DFT results

adsorbate cyclo[CH(SiH₃)CHCHCHCH] on a CoSi₂(110) slab with Co and Si both in the terminating layer; rev-vdW-DF2; minimum adsorbate–surface C–Si distance: 1.97 Å; minimum adsorbate–surface C–Co distance: 2.11 Å; d(Si–H) in the adsorbate: 1.49 Å; d(Si–C) in the adsorbate: 1.90 Å; length of the longest C-C bond within the adsorbed species: 1.55 Å
CH₂CC(C)CHCHC on the Ni/Si-terminated (111) surface of NiSi; rev-vdW-DF2; minimum adsorbate–surface C–Si distance: 1.92 Å; minimum adsorbate–surface C–Ni distance: 2.04 Å; length of the longest C-C bond within the adsorbed species: 1.47 Å
CHNH₂ on the silicon-terminated (021) surface of C49-phase TiSi₂ (lattice parameters a < c < b); rev-vdW-DF2; minimum adsorbate–surface C–Si distance: 1.82 Å; minimum adsorbate–surface C–Ti distance: 2.30 Å; minimum adsorbate–surface N–Ti distance: 2.28 Å; d(C–H) in the adsorbate: 1.09 Å; d(C–N) in the adsorbate: 1.39 Å; r_max(N–H), adsorbate-internal bonds: 1.03 Å
c-[CH₂CH₂CHCHCH] adsorbed on NiSi₂(111) with Si termination; rev-vdW-DF2; minimum adsorbate–surface C–Si distance: 1.95 Å; length of the longest C-C bond within the adsorbed species: 1.56 Å
CH₃NCHC on the Co/Si-terminated (100) surface of CoSi; rev-vdW-DF2; minimum adsorbate–surface C–Si distance: 1.83 Å; minimum adsorbate–surface C–Co distance: 2.18 Å; minimum adsorbate–surface N–Co distance: 1.94 Å; r(C–C) within the adsorbate: 1.45 Å; d(C–H) in the adsorbate: 1.10 Å; r_max(C–N), adsorbate-internal bonds: 1.46 Å
cyclo[C(CH)CCCHCH] adsorbed on Si-terminated PtSi(011) (axes b < a < c); rev-vdW-DF2; minimum adsorbate–surface C–Si distance: 1.87 Å; minimum adsorbate–surface C–Pt distance: 2.11 Å; r_max(C–H), adsorbate-internal bonds: 1.10 Å; length of the longest C-C bond within the adsorbed species: 1.48 Å
CHCCHCHCC on the Si-terminated IrSi(011) surface (axes b < a < c); rev-vdW-DF2; minimum adsorbate–surface C–Si distance: 1.81 Å; minimum adsorbate–surface C–Ir distance: 2.10 Å; length of the longest C-C bond within the adsorbed species: 1.46 Å; r_max(C–H), adsorbate-internal bonds: 1.10 Å
ring species CH(SiI₃)CHCHCHCH adsorbed on hexagonal-phase MoSi₂(101̄1) with Si as the outermost layer; rev-vdW-DF2; minimum adsorbate–surface C–Si distance: 1.94 Å; r_max(I–Si), adsorbate-internal bonds: 2.49 Å; d(Si–C) in the adsorbate: 1.89 Å; length of the longest C-C bond within the adsorbed species: 1.56 Å